DFT results

When Sn2SeBr2 (space group #31) is calculated with r2SCAN+rVV10, the ρ is 5.10 g/cc and the cohesive energy is 3.12 eV/atom.

We ran DFT (r2SCAN) on LuH3 (space group #225) and found that its ρ is 9.55 g/cc, its formation energy ΔE_cp relative to the most competing phases is 117 meV/atom, its cohesive energy is 3.40 eV/atom and its DOS(E_F) is 0.07 per eV per atom. When LuH3 (hexagonal, P-3c1) is measured, the density is 8.36 g/cm³.

We ran optB86b-vdW on MgCdBr4 (space group #166) and found that its ρ is 4.53 g/cc and its formation energy ΔE_cp relative to the most competing phases is 5 meV/atom.

We ran r2SCAN+rVV10 on K3PdH3 (space group #127) and found that its ρ is 2.66 g/cc, its formation energy ΔE_cp relative to the most competing phases is 12 meV/atom and its cohesive energy is 2.32 eV/atom.

When Mg6CoGe2H6 (space group #164) is calculated with DFT (r2SCAN), the ρ is 3.08 g/cc, the formation energy ΔE_cp relative to the most competing phases is 23 meV/atom, the cohesive energy is 2.74 eV/atom and the DOS(E_F) is 0.08 per eV per atom.

We ran DFT (r2SCAN) on Nb12AlGe2Sb (space group Fm-3) and found that its ρ is 8.35 g/cc, its cohesive energy is 6.00 eV/atom and its DOS(E_F) is 1.422 per eV per atom.

When Cs2U2O7 (space group #12) is calculated with DFT (r2SCAN), the ρ is 6.48 g/cc and the cohesive energy is 5.96 eV/atom.

We ran r2SCAN+rVV10 on BaAu2GeSe4 (space group #23) and found that its ρ is 6.94 g/cc, its formation energy ΔE_cp relative to the most competing phases is 13 meV/atom and its cohesive energy is 3.86 eV/atom.